Q: What does LDA give for orthorhombic ordered PbZr₀.₅Ti₀.₅O₃ in Amm2 (remark: doubtful: it includes the strain energy of another functional's geometry)?
A: The energy of formation is -2.6 eV/atom.

Q: What does LDA give for a sheet of TiSnS4 in P2/m (1 layer) (remark: doubtful: it includes the strain energy of another functional's geometry)?
A: The energy of formation is -0.8 eV/atom.

Task: estimate the MACE-MPA-0 (machine-learned potential) result for tetragonal ordered SrHf₀.₅Zr₀.₅S₃ in I4/m.
Answer: energy of formation -1.8 eV/atom

Task: estimate the LDA result for SnGe3Si2N8 in Pm (remark: doubtful: it includes the strain energy of another functional's geometry).
Answer: energy of formation -0.6 eV/atom

Q: What does r²SCAN give for Cd3GeS4 in R3m (remark: doubtful: it includes the strain energy of another functional's geometry)?
A: The energy of formation is -0.6 eV/atom.

Task: estimate the SevenNet-0 (machine-learned potential) result for ZnCd2Ga2GeO8 in Cm.
Answer: energy of formation -1.5 eV/atom

Q: What does revPBE give for monoclinic As1 Ga2 In2 N3 in Pm (remark: doubtful: it includes the strain energy of another functional's geometry)?
A: The energy of formation is 0.1 eV/atom.

Task: estimate the PET-OMAD-S+D3(BJ) (machine-learned potential) result for monoclinic ordered Mg₀.₃₇₅Zn₀.₅Cd₀.₁₂₅S in Pm.
Answer: energy of formation -1.1 eV/atom